crystal & symmetry & case & method & IP [eV] \\
\hline
ordered Sn$_{0.25}$Ge$_{0.25}$Si$_{0.5}$(1 2 0) surface & Pna2$_1$ & - & r²SCAN & 4.78 \\
MgAl2SiP4 & Pmn21 & (010) surface & r2SCAN+rVV10 & 5.81 \\
magnesium antimonate(1 1 0) surface & P4$_2$/mnm & - & r²SCAN & 7.68 \\
ordered BeSe$_{0.5}$S$_{0.5}$(1 1 2) surface & P$\bar{4}$m2 & - & r2SCAN+rVV10 & 6.44 \\